Q: What does r2SCAN+rVV10 give for the reaction La* + 3 HCl(g) + PMe3(g) → La vacancy holding 3 H + LaCl3(PMe3)(g) at a top La atom (originally bonded to 6 O) on clean hexagonal La<sub>2</sub>O<sub>3</sub>(0001) surface (periodic surface cell, 1.20 nm² in area) (remark: not checked against measurements)?
A: The overall reaction energy per atom removed is -2.29 eV.

Q: What does r2SCAN on HSE06 geometries give for oxygen on the carbon site adjacent to magnesium on the silicon site in 4H-SiC (4H polytype, charge +1, spin 1/2, on the hexagonal site of C and the quasi-cubic site of Si, about C1 symmetry, nucleus: Si with 4 C at 1.85 to 1.89 Å, 1.85 Å from the atom with the most spin, the lower in isotropic coupling's size of 2 such)?
A: The net spin on the atom (in its Voronoi cell) is -0.002 electrons.

Task: estimate the r2SCAN molecular dynamics result for one impact of a neutral 25 eV Br atom on restructured amorphous Si<sub>3</sub>N<sub>4</sub> with fluorine and NH (perpendicular incidence, path 1.77 Å from H lying 0.7 Å above the top and 1.30 Å from N lying at the top itself, slab temperature 0 K, at the time of largest force on the projectile) (remark: one trajectory, not a mean; a learned potential made the glass).
Answer: force on the projectile 23.4 eV/Å, distance from the projectile to the nearest Si atom 1.77 Å, depth of the projectile (below the host's highest atom, negative above it) -0.06 Å and kinetic energy of the projectile 8.08 eV

Q: What does r2SCAN meta-GGA give for an O atom (bonded to 3 In; 3.30 Å from the defect) at an O vacancy holding two H (charge +2; as one H on metal and a hydroxyl; the missing O was bonded to 3 In; nearest metals In at 2.2 Å, In at 2.3 Å, In at 2.4 Å, In at 3.2 Å and In at 3.2 Å) in amorphous In2O3 (remark: such values missed their lab check; a learned potential made the glass)?
A: The quadrupole coupling C_Q of ¹⁷O is 3.82 MHz and the field-gradient asymmetry η is 0.18.

Task: estimate the LAK on r2SCAN geometries result for a Ga atom (bonded to 5 O; 3.97 Å from the defect) at interstitial H (charge -1; as a hydroxyl; nearest metals Ga at 2.4 Å, Ga at 2.5 Å, Ga at 2.6 Å, Ga at 3.1 Å and Ga at 3.2 Å) in amorphous ternary oxide containing gallium and zinc in a mole ratio of 5 to 1 (remark: such values missed their lab check; a learned potential made the glass; metals trap two of the electrons; includes a lasting rearrangement of the glass).
Answer: quadrupole coupling C_Q of ⁷¹Ga 11.8 MHz

Task: estimate the r2SCAN+rVV10 result for a surface O atom (bonded to H and Si, and to Si of the adsorbate; donating an H bond to O; 0.1 Å below the adsorbate-free surface's top heavy atom) beside intact adsorbed SiH2 on Si(100)-(2×1), with one OH and one H on each dimer, and every OH on the same side of the row (coverage 0.85 per nm²) (remark: the surface is metastable, as it has a lower form; at best metastable, as a reacted form is lower).
Answer: bond length O-H 0.98 Å, bond length O-Si 1.74 Å, bond length O-Si (to the adsorbate) 1.89 Å and hydrogen-bond length from H to its acceptor (donated to O) 2.07 Å

Q: What does r2SCAN meta-GGA give for a Ga atom (bonded to 4 O; 3.88 Å from the defect) at an O vacancy holding two H (charge 0; as two H on metals; the missing O was bonded to 2 Ga and 1 Zn; nearest metals Ga at 1.7 Å, Ga at 2.0 Å, Zn at 2.4 Å, Zn at 3.0 Å and Zn at 3.3 Å) in amorphous ternary oxide containing gallium and zinc in a mole ratio of 1 to 1 (remark: such values missed their lab check; a learned potential made the glass)?
A: The quadrupole coupling C_Q of ⁷¹Ga is 14.5 MHz and the field-gradient asymmetry η is 0.70.

Task: estimate the RPBE on rescaled rev-vdW-DF2 geometries result for migration of the H atom deeper into Ru at its (10-11) surface (1.5 H nm⁻², initial state: lowest-energy site ≤ 2.15 Å deep, final state: lowest-energy site 2.15–4.3 Å deep) (remark: the same calculation in rev-vdW-DF2 missed its lab check).
Answer: overall barrier (without zero-point energy) 0.37 eV

Task: estimate the RPBE result for Ti_1 on Ir(110) (remark: the same calculation in r2SCAN+rVV10 missed its lab check on metal adatoms).
Answer: adsorption energy from the free atom (negative if bound) -6.658 eV

Task: estimate the r2SCAN meta-GGA result for N replacing O near the interface of an amorphous Al<sub>2</sub>O<sub>3</sub> layer on amorphous InGaZnO<sub>4</sub> (0.6 Å into the amorphous InGaZnO4 from interface 2, at a site bonded to 1 Al + 1 Ga + 1 In, Fermi level at the VBM of amorphous InGaZnO4, against N2 molecules and O2 molecules) (remark: one site in one model; not converged with the cell's size; not checked against measurements).
Answer: formation energy (charge +1) 3.68 eV

Q: What does TASK give for oxygen vacancy (V_O) close to the interface between amorphous HfO<sub>2</sub> and amorphous Al<sub>2</sub>O<sub>3</sub> (0.9 Å from interface 1 on the amorphous HfO<sub>2</sub> side) (remark: one site in one model; a metastable level in HSE06; the defect moves or rebonds away from this site; a nearby site is lower; a lower state of another sort isn't counted; a lower structure may be missing; the same calculation in HSE06 missed its lab check)?
A: The transition level above valence band of amorphous HfO2 (+2/+1) is 4.73 eV.

Q: What does HSE06 on r2SCAN geometries give for an Ru atom inserted into amorphous WO<sub>3</sub> (midgap Fermi level) (remark: not checked against measurements; a learned potential made the glass)?
A: The most stable charge state is 3 e.

Task: estimate the transition-state theory on HSE06-D3(BJ)//r2SCAN+rVV10 result for the reaction Sb (adatom) + As (top layer) → Sb (top layer) + As (adatom) (an adatom's exchange into the top layer) on clean InAs(110) (1.57 nm² cell) (remark: not checked against measurements).
Answer: log10 of the rate constant of crossing the barrier in s⁻¹ (400 °C) 6.7, log10 of the rate constant of crossing the barrier in s⁻¹ (550 °C) 7.8 and log10 of the rate constant of crossing the barrier in s⁻¹ (700 °C) 8.5

Q: What does RPBE on rescaled rev-vdW-DF2 geometries give for migration of the O atom from a deeper site toward the Al-terminated (100) surface of RuAl (most weakly bound atom of a 5.6 atoms/nm² O adlayer (4 per cell), the rest remaining adsorbed, from its most stable site at a depth of 2.15–4.3 Å to its most stable subsurface site within 2.15 Å of the surface) (remark: not checked against measurements; the saddle leads to a state with another adatom moved; not the effective barrier, as the route passes a lower minimum that would trap the atom)?
A: The energy of the saddle point relative to the starting site (without zero-point energy) is 1.32 eV.

Q: What does r2SCAN ΔSCF give for an O atom (neighbours Zn at 1.98 Å (which has 4 O), Zn at 2.00 Å (4 O), Zn at 2.16 Å (4 O), In at 2.20 Å (5 O); 1.61 Å from the defect) at an O vacancy (charge +2; the missing O was bonded to 1 In and 3 Zn; nearest metals Zn at 1.8 Å, Zn at 2.0 Å, In at 2.7 Å, Zn at 2.7 Å and In at 3.3 Å) in amorphous ternary oxide containing indium and zinc in a mole ratio of 2 to 1 (remark: not checked against measurements; a learned potential made the glass; without the cell's charged background, about 0.2 eV higher per unit of positive charge)?
A: The core-level O 1s binding-energy shift (relative to its element's mean in the defect-free film) is 0.74 eV.

Q: What does harmonic transition-state theory on optB88-vdW//rev-vdW-DF2 give for H loss from adsorbed SiH<sub>3</sub>N(CH<sub>3</sub>)<sub>2</sub> to give SiH<sub>2</sub>N(CH<sub>3</sub>)<sub>2</sub>* and H* on the Co/Si termination of CoSi(100) after preadsorption of 3.4 N(CH<sub>3</sub>)<sub>2</sub>/nm² (slab area 1.17 × 10⁻¹⁴ cm² per cell) (remark: the same calculation in rev-vdW-DF2 missed its lab check on clean surfaces' barriers; the layer rearranges into a higher form than its reference, and a lower one may exist; may be too fast, as any rise to the separated fragments isn't counted)?
A: The log10 of the reaction probability per collision from the gas (300 °C, if the layer doesn't block it) is 0.0.

Q: What does LAK on r2SCAN geometries give for an O atom (bonded to 1 In, 2 Ga and 1 Zn; 3.45 Å from the defect) at interstitial H (charge +1; as a hydroxyl; nearest metals Ga at 2.4 Å, In at 2.7 Å, Ga at 3.0 Å, Zn at 3.1 Å and Ga at 3.4 Å) in a-InGaZnO (In:Ga:Zn = 1:4:1) (remark: such values missed their lab check; a learned potential made the glass; the sign means little, as η is near 1)?
A: The quadrupole coupling C_Q of ¹⁷O is 1.97 MHz.

Q: What does ωB97X-D3(BJ) give for the gas-phase protonolysis TS for ReF<sub>6</sub> + CH<sub>3</sub>CH(CH<sub>3</sub>)OH → Re(CH<sub>3</sub>CH(CH<sub>3</sub>)O)F<sub>5</sub> + HF (on the doublet surface)?
A: The magnitude of the imaginary frequency is 442 cm-1, the total Hirshfeld charge on the first reactant's atoms is -0.18 e and the net spin population on the first reactant's atoms is 0.99.

Task: estimate the binary-encounter-Bethe (BEB) theory on G0W0 levels//ωB97X-D3(BJ) result for gaseous InFCl (name: chlorofluoroindium) (remark: not checked against measurements).
Answer: electron energy at the peak of the ionization cross section 84 eV

Q: What does rev-vdW-DF2 give for HCOO on Mo(321) with preadsorbed ethylbenzene (1.2 molecules/nm²) (1.67 nm² cell, PhEt: ethylbenzene)?
A: The shortest bond from adsorbate O to surface Mo is 2.11 Å, the O-C bond length within the adsorbate is 1.27 Å and the C-H bond length within the adsorbate is 1.10 Å.

Task: estimate the r2SCAN meta-GGA result for a Ga atom (bonded to 4 O; to 5 O without the defect; 2.20 Å from the defect) at an O vacancy holding one H (charge +1; as H on metal; the missing O was bonded to 1 In and 2 Ga; nearest metals Ga at 1.7 Å, Ga at 2.2 Å, In at 2.3 Å, In at 3.0 Å and Zn at 3.4 Å) in amorphous In-Ga-Zn oxide (In:Ga:Zn = 2:1:1) (remark: not checked against measurements; a learned potential made the glass; without the cell's charged background, about 0.2 eV higher per unit of positive charge; with the core hole its sign may differ).
Answer: initial-state Ga 1s binding-energy shift (relative to its element's mean in the defect-free film) -0.05 eV and initial-state Ga 1s binding-energy shift (relative to the same atom without the defect) 0.25 eV

Q: What does r2SCAN meta-GGA give for interstitial C near the interface of Al2O3 on 4H-SiC(0001) (1.7 Å into the amorphous Al2O3 from interface 2, the C face, (000-1), of 4H-SiC against Al2O3, bonded to 1 Al + 2 O at charge 0, bonded to 2 Al + 1 O at charge -4) (remark: one site in one model; includes a wider rearrangement of the stack; its rebonding leaves an atom further out short of a bond; involves a charge that breaks a bond of the interface's own; the defect moves or rebonds away from this site; not converged with the cell's size; the same calculation in HSE06 missed its lab check)?
A: The effective correlation energy U (charge -1) is 0.29 eV and the effective correlation energy U (charge -2) is 1.53 eV.

Task: estimate the r2SCAN meta-GGA result for a Ga atom (neighbours O at 1.88, 1.90, 1.98, 1.99 and 2.08 Å; nearest metal Ga at 2.95 Å; 2.54 Å from the defect) at interstitial H (charge +1; as a hydroxyl; nearest metals Ga at 2.5 Å, Ga at 2.5 Å, Ga at 3.3 Å, Zn at 3.4 Å and Ga at 3.5 Å) in a-InGaZnO (In:Ga:Zn = 1:3:2) (remark: not checked against measurements; a learned potential made the glass; without the cell's charged background, about 0.2 eV higher per unit of positive charge; with the core hole its sign may differ).
Answer: initial-state Ga 1s binding-energy shift (relative to its element's mean in the defect-free film) 0.76 eV and initial-state Ga 1s binding-energy shift (relative to the same atom without the defect) 0.57 eV

Q: What does LAK on r2SCAN geometries give for an In atom (bonded to 5 O; to 6 O without the defect; 2.45 Å from the defect) at an O vacancy (charge +2; the missing O was bonded to 2 In and 2 Zn; nearest metals Zn at 2.3 Å, Zn at 2.4 Å, In at 2.5 Å, In at 2.6 Å and Zn at 2.9 Å) in amorphous ternary oxide containing indium and zinc in a mole ratio of 1 to 3 (remark: such values missed their lab check, which had only other elements; a learned potential made the glass)?
A: The quadrupole coupling C_Q of ¹¹⁵In is -212 MHz.

Task: estimate the DFT (PBEsol) result for polar o-Hf<sub>0.5</sub>Zr<sub>0.5</sub>O<sub>2</sub> with 3.12% of the cations replaced by Zn and 1.56% of the O sites left vacant as compensation (biaxially strained (+2%) (111) film, one Zr<sub>16</sub>Hf<sub>15</sub>ZnO<sub>63</sub> special quasi-random supercell, monodomain state, direction 1 the long axis and direction 3 the polar axis, with P measured from fluorite) (remark: not checked against measurements).
Answer: elastic constant C11 274 GPa, elastic constant C22 352 GPa, elastic constant C33 357 GPa, elastic constant C23 112 GPa, elastic constant C13 78 GPa and elastic constant C12 99 GPa

Task: estimate the rev-vdW-DF2 result for the band of the bend of OH bonded to two Hf (mixed with the antisymmetric Mo-O stretch of O bonded to Hf and Mo; the 3rd highest in wavenumber of 4 such; one mode per cell) at the reacting site before the step O-H* + O-MoO2Cl* → (O)2MoO2* + HCl (earlier: MoO2Cl2 binds at O-H and loses Cl as HCl) on hydroxylated monoclinic HfO<sub>2</sub>(-111) with terminal and bridging OH densities of 2.3 and 2.3 nm⁻² respectively (computational cell 1.3 nm² in area) (remark: not checked against measurements; other bonds also changed, which the equation doesn't show).
Answer: infrared intensity (per cell, field normal to the surface) 49 km/mol

Q: What does rev-vdW-DF2 give for an ordered monolayer of the sulfonic acid C6H6O3S (R-SO3H → RSO3* + ½ H2, R = phenyl) on adsorbate-free Al(111) surface (packing density 3.63 molecules/nm², 1 per supercell) (remark: this kind of calculation missed its lab check; such tilts were far too large)?
A: The tilt of the tails from the surface normal is 31 degrees.

Q: What does RPBE give for grain boundary diffusion of Te along the Σ5 (310)[001] symmetric tilt grain boundary in fcc Rh (remark: the same calculation in r2SCAN missed its lab check)?
A: The energy of the substitutional Te above the most stable state of Te there is 0.00 eV, the energy of the pair of substitutional Te and a vacancy on Rh sites above the most stable state of Te there is 0.65 eV and the energy of the Te interstitial or interstitialcy above the most stable state of Te there is 1.02 eV.

Q: What does transition-state theory on PBEsol give for Na_1 on Pd(100) (remark: the same calculation in r2SCAN+rVV10 missed its lab check on barriers)?
A: The rate per path of hopping in the easiest direction (25 °C) is 7.4e+09 s⁻¹, the rate per path of hopping in the easiest direction (100 °C) is 2.3e+10 s⁻¹ and the rate per path of hopping in the easiest direction (250 °C) is 8.6e+10 s⁻¹.

Q: What does r2SCAN+rVV10 give for the band of the Si-O stretch of OH bonded to Si (the lower in wavenumber of 2 such; one mode per cell) at the reacting site after the step O-H* + O-Hf(OH)3* → (O)2Hf(OH)2* + H2O (earlier: HfCl4 binds at O-H and loses Cl as HCl, then H2O replaces the grafted group's Cl with OH, releasing HCl (three times)) on a-SiO<sub>2</sub> (4.1 OH/nm²) (computational cell 1.5 nm² in area) (remark: one small patch, and a learned potential made the glass; the product may have lower forms)?
A: The mean length of the stretching bonds is 1.595 Å, the Cartesian force constant between the bond's two atoms (along the bond) is 31.9 eV/Å² and the share of the named motion in the band is 78 %.

Q: What does r2SCAN meta-GGA give for silicon on the boron site adjacent to oxygen on the nitrogen site in cubic BN (ground-state structure at each charge state q) (remark: not checked against measurements)?
A: The lowest principal value of the elastic dipole (positive if it expands the crystal) (charge 0) is 4.3 eV, the middle principal value of the elastic dipole (positive if it expands the crystal) (charge 0) is 21.1 eV and the highest principal value of the elastic dipole (positive if it expands the crystal) (charge 0) is 41.8 eV.

Q: What does r2SCAN+rVV10//rev-vdW-DF2 give for the reaction Si2H6* → 2 SiH3* on Si-terminated PtSi(011) (axes b < a < c) precovered with 17.7 Pt per nm² (1.58 nm² cell) (remark: the same calculation in rev-vdW-DF2 missed its lab check on clean surfaces' barriers; a bond is so stretched that an adsorbate may be little more than its pieces; only an estimate, as no saddle converged; a reactant or product has no intact minimum)?
A: The reverse activation barrier from the separately adsorbed products is 3.55 eV.